DFT results

crystal & case & functional & remark & electric quadrupole coupling constant C_Q of the ²H nucleus [MHz] & EFG asymmetry parameter η \\
\hline
amorphous InGaZnO$_4$ with a low mass density of 4.75 g cm⁻³ & H atom (of a hydroxyl; nearest O at 0.975 and 1.91 Å; its O has Ga at 1.83 Å (which has 4 O), Zn at 2.01 Å (4 O)) at interstitial H (charge -1; as a hydroxyl; nearest metals Ga at 2.3 Å, Zn at 2.4 Å, In at 2.6 Å, Zn at 2.9 Å and In at 3.0 Å) & HSE06 on r2SCAN geometries & such values missed their lab check, which had only other elements; a learned potential made the glass; metals trap two of the electrons, and in HSE06 such forms are almost never as stable as charge +1 & 0.266 & 0.05 \\